Simulation summary

We ran r²SCAN+rVV10//rev-vdW-DF2 on the reaction SiBrCl* → SiCl* + Br* on Si-terminated C54-TiSi2(111) (remark: not checked against measurements) and found that its reaction energy (each species adsorbed separately) is 0.05 eV. We ran ωB97M-V//ωB97X-D3(BJ) on the gas-phase dissociation mmp⁺ (rearranged) → Me2CO⁺ + CH2OMe (parent molecule: 1-methoxy-2-methyl-2-propoxyl radical) (remark: not checked against measurements) and found that its dissociation energy at 0 K is 4.05 eV. We ran optB88-vdW//rev-vdW-DF2 on the overall reaction MoO2Cl2(g) + 3 H2(g) → Mo(s) + 2 HCl(g) + 2 H2O(g) (remark: this method missed its lab check, putting depositions too far uphill) and found that its electronic reaction energy is 0.84 eV, its reaction free energy with each gas at 1 bar (200 °C) is 1.06 eV, its reaction free energy with each gas at 1 bar (300 °C) is 1.03 eV and its reaction free energy with each gas at 1 bar (400 °C) is 1.00 eV. We ran r²SCAN+rVV10 on the reaction O-H* + Si(nPr)Cl3 → O-SiCl3* + C3H8 (first ligand exchange) on amorphous SiO2 with a surface OH concentration of 4.1 per nm² (periodic surface cell, 1.45 nm²) (remark: one patch of a glass that a learned potential made) and found that its Bader charge of the reacting O atom at the transition state is -1.57 e, its Bader charge of the reacting H atom at the transition state is 0.55 e, its Bader charge of the reacting Si atom at the transition state is 3.02 e and its Bader charge of the reacting C atom at the transition state is -0.67 e.